Calculated properties

| Crystal | Symmetry | Case | Method | E_vac − E_VBM [eV] |
|---|---|---|---|---|
| MgZnSnF6 | P312 | (10-11) surface, ending in F over F and Zn, from the bulk band edges | HSE06 hybrid DFT | 7.38 |
| CsNH4O (011) | P2_1/c | H termination above 2 H (out of 3 H), H (out of 3 H) and NO, from the bulk band edges | r2SCAN+rVV10 | 4.55 |
| BaSbO2Cl (130) | Cmcm | Cl termination above SbO2, from the bulk band edges | r2SCAN meta-GGA | 5.12 |
| AgCuIn2S4 | I-42m | (102) surface, ending in S over AgCuIn2S2, from the bulk band edges | r2SCAN meta-GGA | 5.40 |
| HfZrO4 | I41md | (103) surface, ending in 2 O over 2 Hf (out of Hf3Zr), 2 O, 2 O and 2 O, from the bulk band edges | HSE06 hybrid DFT | 9.07 |
| GdAlO3 perovskite | Pnma | (010) surface, ending in half a plane of GdO over O, from the bulk band edges | HSE06 hybrid DFT | 5.04 |
| α-NaNH2 (001) | Fddd | Na termination above 2 H, from the bulk band edges | r2SCAN meta-GGA | 5.16 |
| BaSeF (110) | C2/m | Ba termination above F, from the bulk band edges | HSE06 hybrid DFT | 4.38 |